Calculated properties

formula, space group, system, functional, remark, first inflection point of the O K-edge with a full core hole [eV], photon energy of the first O K-edge NEXAFS peak (FCH) [eV], energy of the strongest O K-edge peak (full core hole) [eV]
Y₅Ge₂O₁₂, C2/m, "element: O, hole: whole", "r2SCAN, with a whole hole", may be 1 to 2 eV off in a magnet with no gap, 531.9, 536.2, 536.2